Mg₄AsSe₂Cl (I4/mmm)
functional: PBE0
theoretical VBM–CBM gap: 2.9 eV

Y₂MnCo₂ (Immm)
functional: LDA
electronic DOS in a window of about ±0.2 eV centered on the Fermi energy: 1.175 states/eV per atom
spin polarisation near the Fermi level: -11.99 %
highest spin moment of any atom: 1.948 Bohr magnetons